Calculated properties

CuAgS (Pnma, orthorhombic), free holes by r2SCAN with spin–orbit coupling (remark: The undoped crystal's own electrons and holes change the coefficient by 10 μV/K or more up to 10¹⁸ per cm³ at 600 K and up to 10¹⁹ at 900 K, and the second set's often at heavier doping and lower temperature too. Those values, of which some even have their sign reversed, hang on the gap, and on giving electrons and holes the same relaxation time. r2SCAN usually makes a gap too narrow. HSE06 gives these bands a gap of 1.23 eV) → S at carrier concentration 1e+18 cm⁻³ and T = 300 K 513 μV K⁻¹, S at carrier concentration 1e+19 cm⁻³ and T = 300 K 318 μV K⁻¹, S at carrier concentration 1e+20 cm⁻³ and T = 300 K 148 μV K⁻¹, S at carrier concentration 1e+21 cm⁻³ and T = 300 K 65 μV K⁻¹
Er2O2S (P-3m1), electrons by r2SCAN with spin–orbit coupling → S at carrier concentration 1e+18 cm⁻³ and T = 900 K -658 μV K⁻¹, S at carrier concentration 1e+19 cm⁻³ and T = 900 K -460 μV K⁻¹, S at carrier concentration 1e+20 cm⁻³ and T = 900 K -268 μV K⁻¹, S at carrier concentration 1e+21 cm⁻³ and T = 900 K -113 μV K⁻¹
AlInZnSe4 (I-4, tetragonal), conduction-band electrons by r2SCAN with spin–orbit coupling → peak thermoelectric power factor per relaxation time at 300 K 3.1 ×10¹⁰ W/(m K² s), peak thermoelectric power factor per relaxation time at 600 K 11 ×10¹⁰ W/(m K² s), peak thermoelectric power factor per relaxation time at 900 K 23 ×10¹⁰ W/(m K² s)
ordered Mg0.5Hg0.5Se (Cm, monoclinic) by r2SCAN+rVV10 → heat capacity per unit mass at constant volume and 298 K 0.246 J/(g K)